First-principles data

| Formula | Space group | Case | Method | Remark | Average volume per atom [Å³/atom] |
|---|---|---|---|---|---|
| YInRu2O7 | Imma | - | DFT-r2SCAN | not the ground state | 11.6 |
| TaV₂Ge₂ | P4/mbm, tetragonal | +1% uniaxial strain along [100] | DFT-r2SCAN | - | 14.8 |
| Cr₃Rh₁₃ | Amm2, orthorhombic | at 8 GPa | DFT-r2SCAN | doubtful | 13.2 |
| SrInAs | P6̄m2, hexagonal | - | DFT-HSE06 | - | 29.0 |